CH3NCH2 adsorbed on Ir(111) by rev-vdW-DF2 → ZPE change on adsorption 0.07 eV, net atoms-in-molecules (AIM) charge of the adsorbate -0.27 e, change in work function due to adsorption of one adsorbate per 1.03 nm² -0.82 eV, highest unscaled harmonic adsorbate frequency ω$_{max}$ 2988 cm^-1
SiH3OC(CH3)(CHC(CH3)(O)) adsorbed on Co(0001) by rev-vdW-DF2 (remark: a lower, chelated state may have been missed; some starts fell apart, so it may be short-lived) → ZPE change on adsorption -0.05 eV, net atoms-in-molecules (AIM) charge of the adsorbate -0.18 e, change in work function due to adsorption of one adsorbate per 0.85 nm² -1.49 eV, highest unscaled harmonic adsorbate frequency ω$_{max}$ 3058 cm^-1
CH$_3$CH$_2$CH$_3$ adsorbed on the Mo(110) surface by rev-vdW-DF2 → ZPE change on adsorption -0.03 eV, net atoms-in-molecules (AIM) charge of the adsorbate -0.06 e, change in work function due to adsorption of one adsorbate per 1.12 nm² -0.45 eV, highest unscaled harmonic adsorbate frequency ω$_{max}$ 3002 cm^-1
AlCpCl2 adsorbed on Al/Sc-terminated Al3Sc(111) by rev-vdW-DF2 (remark: some starts fell apart, so it may be short-lived) → ZPE change on adsorption -0.04 eV, net atoms-in-molecules (AIM) charge of the adsorbate -1.06 e, change in work function due to adsorption of one adsorbate per 1.16 nm² -0.03 eV, highest unscaled harmonic adsorbate frequency ω$_{max}$ 3131 cm^-1
Al(C$_2$H$_5$)$_2$Cl adsorbate on the aluminum-terminated (001) face of θ-CuAl$_2$ by rev-vdW-DF2 → ZPE change on adsorption 0 eV, net atoms-in-molecules (AIM) charge of the adsorbate -0.47 e, change in work function due to adsorption of one adsorbate per 1.46 nm² 0.05 eV, highest unscaled harmonic adsorbate frequency ω$_{max}$ 2988 cm^-1
SiCl$_3$CH$_2$CHCH$_2$ on Ni-terminated δ-Ni$_2$Si(100), indexed with b < a < c by rev-vdW-DF2 → ZPE change on adsorption 0.03 eV, net atoms-in-molecules (AIM) charge of the adsorbate -0.12 e, change in work function due to adsorption of one adsorbate per 1.05 nm² -0.45 eV, highest unscaled harmonic adsorbate frequency ω$_{max}$ 3116 cm^-1
NO adsorbed on Al/Rh-terminated RhAl(110) by rev-vdW-DF2 → ZPE change on adsorption 0.06 eV, net atoms-in-molecules (AIM) charge of the adsorbate -0.45 e, change in work function due to adsorption of one adsorbate per 1.01 nm² 0.12 eV, highest unscaled harmonic adsorbate frequency ω$_{max}$ 1575 cm^-1
SiI3N(C(CH3)(NCH3))(CH3) adsorbed on Si-terminated MnP-type RhSi(011) (axes b < a < c) by rev-vdW-DF2 (remark: a lower, chelated state may have been missed) → ZPE change on adsorption 0.02 eV, net atoms-in-molecules (AIM) charge of the adsorbate -0.25 e, change in work function due to adsorption of one adsorbate per 1.58 nm² -0.68 eV, highest unscaled harmonic adsorbate frequency ω$_{max}$ 3048 cm^-1
CO$_2$ adsorbed on the W(110) surface by rev-vdW-DF2 → ZPE change on adsorption -0.02 eV, net atoms-in-molecules (AIM) charge of the adsorbate -1.46 e, change in work function due to adsorption of one adsorbate per 1.14 nm² 0.24 eV, highest unscaled harmonic adsorbate frequency ω$_{max}$ 1194 cm^-1
ZnCl$_2$ adsorbed on the Ni(111) surface by rev-vdW-DF2 (remark: some starts fell apart, so it may be short-lived) → ZPE change on adsorption 0.01 eV, net atoms-in-molecules (AIM) charge of the adsorbate -0.34 e, change in work function due to adsorption of one adsorbate per 0.85 nm² 0.01 eV, highest unscaled harmonic adsorbate frequency ω$_{max}$ 247 cm^-1
SiCl$_3$I on Si-terminated NbSi$_2$(10$\bar{1}$2) by rev-vdW-DF2 → ZPE change on adsorption 0.01 eV, net atoms-in-molecules (AIM) charge of the adsorbate -0.08 e, change in work function due to adsorption of one adsorbate per 1.53 nm² -0.28 eV, highest unscaled harmonic adsorbate frequency ω$_{max}$ 572 cm^-1
NO adsorbate on an ε-TaN(10$\bar{1}$1) slab with N termination by rev-vdW-DF2 → ZPE change on adsorption 0.05 eV, net atoms-in-molecules (AIM) charge of the adsorbate -1.52 e, change in work function due to adsorption of one adsorbate per 1.12 nm² 0.36 eV, highest unscaled harmonic adsorbate frequency ω$_{max}$ 746 cm^-1
SiH3OC(CH3)(CHC(CH3)(O)) adsorbed on Rh(111) by rev-vdW-DF2 (remark: a lower, chelated state may have been missed; some starts fell apart, so it may be short-lived) → ZPE change on adsorption -0.07 eV, net atoms-in-molecules (AIM) charge of the adsorbate -0.46 e, change in work function due to adsorption of one adsorbate per 1.01 nm² -1.05 eV, highest unscaled harmonic adsorbate frequency ω$_{max}$ 3038 cm^-1
SiH2F2 adsorbed on Si-terminated hexagonal MoSi2(10-11) by rev-vdW-DF2 → ZPE change on adsorption 0.02 eV, net atoms-in-molecules (AIM) charge of the adsorbate -0.04 e, change in work function due to adsorption of one adsorbate per 1.07 nm² 0.24 eV, highest unscaled harmonic adsorbate frequency ω$_{max}$ 2227 cm^-1
HCl on Si-terminated NiSi$_2$(111) by rev-vdW-DF2 → ZPE change on adsorption 0.02 eV, net atoms-in-molecules (AIM) charge of the adsorbate -0.07 e, change in work function due to adsorption of one adsorbate per 1.15 nm² 0.36 eV, highest unscaled harmonic adsorbate frequency ω$_{max}$ 2603 cm^-1
SiBr$_3$Cl* on Si-terminated TiSi$_2$(021) (C49 phase, cell with a < c < b) by rev-vdW-DF2 → ZPE change on adsorption 0.02 eV, net atoms-in-molecules (AIM) charge of the adsorbate -0.03 e, change in work function due to adsorption of one adsorbate per 1.36 nm² -0.08 eV, highest unscaled harmonic adsorbate frequency ω$_{max}$ 562 cm^-1
CpH adsorbed on Co/Si-terminated CoSi2(110) by rev-vdW-DF2 → ZPE change on adsorption 0.05 eV, net atoms-in-molecules (AIM) charge of the adsorbate -1.17 e, change in work function due to adsorption of one adsorbate per 1.21 nm² -0.63 eV, highest unscaled harmonic adsorbate frequency ω$_{max}$ 3101 cm^-1
Al(CH3)2Cp adsorbed on Al-terminated Al3Ta(110) by rev-vdW-DF2 (remark: some starts fell apart, so it may be short-lived) → ZPE change on adsorption 0.01 eV, net atoms-in-molecules (AIM) charge of the adsorbate -0.92 e, change in work function due to adsorption of one adsorbate per 1.4 nm² -0.43 eV, highest unscaled harmonic adsorbate frequency ω$_{max}$ 3128 cm^-1
cyclo[C(CH2CH3)CH2CH2CH2CH] adsorbed on Ni/Si-terminated NiSi(010) (axes b < a < c) by rev-vdW-DF2 → ZPE change on adsorption 0 eV, net atoms-in-molecules (AIM) charge of the adsorbate -1.18 e, change in work function due to adsorption of one adsorbate per 1.16 nm² -0.62 eV, highest unscaled harmonic adsorbate frequency ω$_{max}$ 3011 cm^-1
CH$_3$CCH on Si-terminated TaSi$_2$(10$\bar{1}$2) by rev-vdW-DF2 → ZPE change on adsorption 0.08 eV, net atoms-in-molecules (AIM) charge of the adsorbate -1.55 e, change in work function due to adsorption of one adsorbate per 1.53 nm² -0.29 eV, highest unscaled harmonic adsorbate frequency ω$_{max}$ 3002 cm^-1
AlHBr2 adsorbed on Al-terminated Al3Ti(110) by rev-vdW-DF2 → ZPE change on adsorption 0.02 eV, net atoms-in-molecules (AIM) charge of the adsorbate -1.26 e, change in work function due to adsorption of one adsorbate per 1.4 nm² 0.30 eV, highest unscaled harmonic adsorbate frequency ω$_{max}$ 1284 cm^-1
MoI3 adsorbed on Si-terminated Mo3Si(110) by rev-vdW-DF2 → ZPE change on adsorption 0.02 eV, net atoms-in-molecules (AIM) charge of the adsorbate -0.56 e, change in work function due to adsorption of one adsorbate per 1.35 nm² 0.22 eV, highest unscaled harmonic adsorbate frequency ω$_{max}$ 227 cm^-1
Al(N(CH3)2)2(EtCp) adsorbed on Al-terminated RuAl(100) by rev-vdW-DF2 → ZPE change on adsorption -0.02 eV, net atoms-in-molecules (AIM) charge of the adsorbate -1.92 e, change in work function due to adsorption of one adsorbate per 1.61 nm² -0.48 eV, highest unscaled harmonic adsorbate frequency ω$_{max}$ 3071 cm^-1
AlI adsorbed on the Cu(111) surface by rev-vdW-DF2 → ZPE change on adsorption 0.03 eV, net atoms-in-molecules (AIM) charge of the adsorbate 0.79 e, change in work function due to adsorption of one adsorbate per 0.9 nm² 0.03 eV, highest unscaled harmonic adsorbate frequency ω$_{max}$ 431 cm^-1